DFT results

W (110) surface in Pm-3n, No. 223, t_film = 11.6 Å / r2SCAN / density of states within about 0.2 eV of the Fermi level 0.795 states/eV per atom
Rb2RuCl5Br (100) surface in I4mm, No. 107, t_film = 3.5 Å / r2SCAN / electron affinity 5.47 eV
Cu5GaAl2 (100) surface in I4/mmm, No. 139, t_film = 4.2 Å / HSE06 / theoretical band gap 0.00 eV
MnPd3Pt2 in C2, No. 5 / PBEsol (remark: not the ground state) / bulk modulus 214 GPa
SrAg2Al2 (110) surface in P4/nmm, No. 129, t_film = 8.8 Å / r2SCAN / mean distance to the nearest neighbour 2.742 Å / distance between the film's outermost nuclei 7.572 Å / shortest distance between two atoms 2.575 Å
In6Ga2As5Sb3 in Pm, No. 6, Te replacing Sb (next to 1 Ga and 3 In), substituted fraction x = 1/6 / PET-OMAD-S (machine-learned potential) / substitution energy -0.44 eV
PtAg2Cu3 in Pmmm, No. 47 / r2SCAN / density of states within about 0.4 eV of the Fermi level 0.327 states/eV per atom
La3Pt2Si4 in C2/m, No. 12, neutral Pt antisite on the Si site (next to 2 Pt and 1 Si), 27-atom cell, chemical potentials of the pure elements / PBEsol / formation energy 0.38 eV
PbMn2Cl6 (10-11) surface in P-31m, No. 162, t_film = 12.4 Å / LDA (remark: doubtful: it includes the strain energy of another functional's geometry) / surface energy 0.28 J/m2
Ti4WMn5 (110) surface in P4/mmm, No. 123, t_film = 8.3 Å / r2SCAN (remark: doubtful) / net magnetic moment 0.59 μB/atom
stannite Cu2HgGeS4 in I-42m, As substituting for Hg, 1 in 4 / PBEsol / substitution energy 1.56 eV
VPd3 (0001) surface in P63/mmc, No. 194, t_film = 4.4 Å / HSE06 / work function 4.76 eV
PbSe2 in I4/mcm, (100) surface, 6.4 Å film / MACE-MPA-0 (machine-learned potential) / surface energy 0.19 J/m2
SnPbSi4Ge6 in C2 / PET-OMat-S (machine-learned potential) / formation energy 0.11 eV/atom
Ba3Mn3Zn3Se8S in C2/m, No. 12, two solute atoms near each other / PBE0 (remark: not the ground state) / theoretical widest gap near the Fermi level 2.801 eV / theoretical gap between filled and empty levels 2.801 eV / net spin moment of the cell 30 μB / largest spin moment on one atom 4.674 μB
MnRhP (001) surface in Pnma, No. 62, t_film = 7.0 Å / HSE06 / net magnetic moment 1.25 μB/atom
Ca2Mg4Zn, (0001)-oriented slab, about 15 Å thick, orientation given in the ordered crystal's axes, with silver in place of the outermost magnesium / r2SCAN / theoretical band gap 0.00 eV
CaLa2InO in P4/mmm, No. 123, neutral missing O atom, supercell size: 30 atoms / r2SCAN / density of states within about 0.4 eV of the Fermi level 0.582 states/eV per atom
NbGe2 in P6422, No. 181 / HSE12 / density of states within about 0.4 eV of the Fermi level 0.266 states/eV per atom
ScZrP2 (11-20) surface in R-3m, No. 166, t_film = 3.7 Å / PBEsol / surface energy 1.59 J/m2
perovskite BaSnO3, Li replacing Sn, substituted fraction x = 1/8 / GAM / net spin moment of the cell 3.002 μB / largest spin moment on one atom 0.254 μB
KLiMgO2 (100) surface in C2/m, No. 12, t_film = 9.3 Å / r2SCAN / ionization energy 4.57 eV
HfZr5N5 (100) surface in C2/m, No. 12, t_film = 4.8 Å / HSE06 / density of states within about 0.2 eV of the Fermi level 0.398 states/eV per atom
AgCuAl6 in Fm-3m, No. 225, neutral missing Al atom, supercell size: 32 atoms / PBEsol / density of states within about 0.4 eV of the Fermi level 0.356 states/eV per atom
MgCd3SeTe3 in R3m, No. 160 / r2SCAN / theoretical widest gap near the Fermi level 1.309 eV / theoretical gap between filled and empty levels 1.309 eV
CuAsO4 (110) surface in I41md, No. 109, t_film = 9.0 Å / rSCAN / ionization energy 7.89 eV
MoNi14Ga in P4/mmm, No. 123, neutral missing Ni atom (site 1 of 5), supercell size: 32 atoms / r2SCAN / mean outward shift of the defect site's first shell of neighbours -0.030 Å / largest shift of a host atom 0.041 Å
MgRh3In2 in P4/mmm, No. 123, Tl replacing In, substituted fraction x = 1/8 / PBEsol / substitution energy 1.12 eV
TaMoN in R3m, (11-20) surface, 5.9 Å film / rev-vdW-DF2 (remark: doubtful: it includes the strain energy of another functional's geometry) / surface energy 2.84 J/m2
Mg2SiO4 in Fddd, (010) surface, 9.3 Å film / optB88-vdW / electron affinity 3.80 eV
Sc3RhNi2Si3 in Amm2, No. 38 / LAK (remark: doubtful: it includes the strain energy of another functional's geometry) / formation energy -0.85 eV/atom
Nb6ON5 in I4/mmm, No. 139 / r2SCAN / density 7.012 g/cm³ / mean distance to the nearest neighbour 2.097 Å / lattice constant a 6.061 Å / lattice constant c 8.296 Å / mean distance from O to its 4 nearest neighbours 2.189 Å / mean distance from N to its 4 nearest neighbours 2.106 Å